First-principles data

When C$_4$H$_6$FeO$_6$ (No. 19) is calculated with r²SCAN+U+rVV10, the electrons per atom (filled shells, Fe 3d) is 6.2, the band centre from the valence band top (filled shells, Fe 3d) is -3.17 eV, the electrons per atom (filled shells, H 1s) is 0.5, the band centre from the valence band top (filled shells, H 1s) is -7.26 eV, the electrons per atom (filled shells, C 2p) is 2.2 and the band centre from the valence band top (filled shells, C 2p) is -6.79 eV.